crystal	symmetry	system	measured	functional	WF [eV]
Co2RuAl	Fm-3m	(331) surface	-	r2SCAN	4.52
Fe5B6(101) surface	#65	-	-	r2SCAN	5.05
Ag2Au2In(010) surface	#15	-	-	r2SCAN	4.53
Y2Ni2Al(011) surface	#71	no spin	-	r2SCAN	2.90
Pd5ZnAl2(201) surface	#55	-	-	r²SCAN+rVV10	4.79
Tm2Hg(201) surface	#62	-	-	r²SCAN+rVV10	3.43
BaPdGe2	Pmmn	(001) surface	-	r2SCAN	1.63
ZrW7(113) surface	#123	-	-	r²SCAN+rVV10	4.41
Y2Ge5(103) surface	#59	-	-	r2SCAN	4.18
Nb4NiSi(332) surface	#124	no spin	-	r2SCAN	4.23
RbPb2Sn2(112) surface	#139	-	-	r²SCAN+rVV10	3.76
La4GaTe3(011) surface	#13	-	-	r2SCAN	2.93
ErFe4B(10-12) surface	#191	-	-	r2SCAN	4.10
Ba3Sn2(210) surface	#127	-	-	r²SCAN+rVV10	2.28
ScCu6Si2(112) surface	#123	-	-	r2SCAN	4.67
Hf4ZrN5(100) surface	#87	-	-	PBEsol	2.55
SrAg2Bi2(001) surface	#129	-	-	r2SCAN	4.55
Gd2ReC2(011) surface	#62	-	-	r²SCAN+rVV10	2.38
LiLu4Ge4(121) surface	#62	-	-	r2SCAN	2.83
La3RhPd(10-2) surface	#14	-	-	r2SCAN	2.47
Sc6Se5S(131) surface	#12	-	-	r2SCAN	2.93
CsPt2P2(11-1) surface	#12	-	-	r2SCAN	3.18
B20 CoSi	P213	(100) surface, no spin	CoSi (P213): work function = 4.87 eV (polycrystal)	r2SCAN	4.56
MoPt2(013) surface	#71	-	-	r²SCAN+rVV10	5.16